BaMo0.25W0.75O4 [I41/a], random alloy by HSE06 => calculated band gap 5.8 eV
AgIn0.233Sc0.767O2 [R-3m], random alloy by HSE06 => calculated band gap 3.1 eV
TaPNCl7 [P21/c] by r2SCAN+rVV10 => calculated band gap 3.5 eV
Zr$_{0.625}$Ce$_{0.375}$O$_2$ [P4$_2$/nmc], random solid solution by HSE06 => calculated band gap 3.7 eV